Calculated properties

Sn4S7Se (Cm), sheet, 1 layer; r2SCAN+rVV10 (remark: doubtful); E_vac − E_VBM: 6.7 eV
(100)-oriented cristobalite-type BAsO₄ surface (I4̄), film 4.6 angstroms in thickness; PBE+D3(BJ); E_vac − E_VBM: 6.4 eV